(110) orthorhombic GeSiO4 surface (space group C2221, no. 20), 5.1 Å thick layer by RPBE -> E_vac − E_CBM 3.67 eV
zinc-blende GaN (space group F-43m), C substituting for N, 1 in 16 by PBE+D3(BJ) (remark: doubtful: it includes the strain energy of another functional's geometry) -> ΔE_sub 3.83 eV
hexagonal TaFeS4 (space group P-6m2, no. 187) by PBE+D3(BJ) -> cell length a 3.238 Å, cell length c 11.45 Å
hexagonal TiNbS4 (space group P-6m2, no. 187), Nb_Ti[0], 24 atoms per supercell by r2SCAN+D3(BJ) (remark: doubtful: the cells may differ in a second way, such as a distortion that only some of them made, so their differences needn't come from the stated change) -> displacement d_max of the most displaced host atom 0.060 Å
monoclinic Bi2Sn4Se7 (space group C2/m, no. 12), Sb_Sn (site 2 of 2), 25% Sb doping by AM05 (remark: doubtful) -> density of states N(E) averaged over approximately E_F ± 0.4 eV 0.250 states/eV per atom
(001) rocksalt tin telluride surface (space group Fm-3m, no. 225), 15.7 Å thick layer by SevenNet-l3i5 (machine-learned potential) -> γ_surf 0.17 J m-2
orthorhombic TiZrSi4 (space group Amm2, no. 38), V_Ti[0], vs. pure elements, 30 atoms/cell by PBE -> formation energy 2.79 eV
iridium oxide, (100)-cut slab, thickness ≈ 11 Å, S substituted for the outermost O by PBEsol -> nearest-neighbor distance averaged over all atoms 1.994 Å, distance between the outermost atomic planes 11.81 Å, shortest interatomic distance between a substituted site and the remainder of the film 2.168 Å